DFT results

* bare Cu(111), tricarbonyl(trimethylenemethane)ruthenium adsorbed on a full inhibitor layer of 1,3-dimethylimidazol-2-ylidene (bound by IMe → C5H7N2* + ½ H2; 3.4 per nm²), less one molecule per cell,, 1.48 nm² cell, gas at 10 Pa: transition-state theory on optB88-vdW//r²SCAN+rVV10 (remark: not checked against measurements; with estimated vibrations) log10 of the fractional coverage of physisorbed or chemisorbed intact molecules in equilibrium with the gas at 250 °C, not counting reactions -8.0
* bare (110) face of tungsten, MoCl5 adsorbed on a full inhibitor layer of 3-hexyne (bound by hexyne → C6H9* + ½ H2; 3.4 per nm²), 1.48 nm² supercell, gas pressure 10 Pa: transition-state theory on optB88-vdW//r²SCAN+rVV10 (remark: not checked against measurements; each molecule is taken to wait as the bound ion; the adsorbed precursor is ionized, so this holds only at about one per cell; with estimated vibrations) log10 of the fractional coverage of physisorbed or chemisorbed intact molecules in equilibrium with the gas at 400 °C, not counting reactions -2.9
* a-Si$_3$N$_4$ with an areal density of 4.3 per nm² for NH$_2$ and 4.3 per nm² for NH, bis(tert-butylimido)bis(dimethylamido)molybdenum adsorbed on a full inhibitor layer of butanal (bound by butanal → C4H8O*; 0.9 per nm²), 1.16 nm² supercell, gas pressure 10 Pa: transition-state theory on r²SCAN+rVV10 (remark: not checked against measurements; crowded by its periodic images; one patch of a glass that a learned potential made; the slab has a lower form; with estimated vibrations) log10 of the fractional coverage of physisorbed or chemisorbed intact molecules in equilibrium with the gas at 250 °C, not counting reactions -4.8
* clean C54-TiSi$_2$(001), bis(tert-butylimido)bis(dimethylamido)molybdenum adsorbed, 1.57 nm² supercell, gas pressure 10 Pa: transition-state theory on optB88-vdW//r²SCAN+rVV10 (remark: not checked against measurements; includes a rearrangement of the surface; the adsorbed molecule has a nearly broken bond; the slab has a lower form) log10 of the fractional coverage of physisorbed or chemisorbed intact molecules in equilibrium with the gas at 250 °C, not counting reactions 0.0
* bare (110) face of molybdenum, 1-hexyne adsorbed, 1.12 nm² supercell, gas pressure 10 Pa: transition-state theory on optB88-vdW//r²SCAN+rVV10 (remark: not checked against measurements) log10 of the fractional coverage of physisorbed or chemisorbed intact molecules in equilibrium with the gas at 250 °C, not counting reactions 0.0
* amorphous MoO3 with 4.1 OH per nm² (a model of molybdenum's native oxide), aniline adsorbed, 1.46 nm² cell, gas at 10 Pa: transition-state theory on optB88-vdW//r²SCAN+rVV10 (remark: not checked against measurements; an electron probably moves on adsorption; one patch of a glass that a learned potential made; the adsorbed molecule is an ion) log10 of the fractional coverage of physisorbed or chemisorbed intact molecules in equilibrium with the gas at 250 °C, not counting reactions -2.4
* amorphous Al$_2$O$_3$ with 7.2 OH per 100 Å² of surface, Mo(CO)6 adsorbed on a full inhibitor layer of hexanethiol (bound by HexSH + OH* → C6H13S* + H2O; 4.5 per nm²), less one molecule per cell,, 1.11 nm² supercell, gas pressure 10 Pa: transition-state theory on optB88-vdW//r²SCAN+rVV10 (remark: not checked against measurements; one patch of a glass that a learned potential made; the slab has a lower form; with estimated vibrations) log10 of the fractional coverage of physisorbed or chemisorbed intact molecules in equilibrium with the gas at 250 °C, not counting reactions -6.3
* bare (0001) face of ruthenium, bis(ethylcyclopentadienyl)ruthenium adsorbed on a full inhibitor layer of hexanethiol (bound by HexSH → C6H13S* + ½ H2; 5.7 per nm²), 1.57 nm² supercell, gas pressure 10 Pa: transition-state theory on rev-vdW-DF2//r²SCAN+rVV10 (remark: not checked against measurements; with estimated vibrations) log10 of the fractional coverage of physisorbed or chemisorbed intact molecules in equilibrium with the gas at 250 °C, not counting reactions -11.8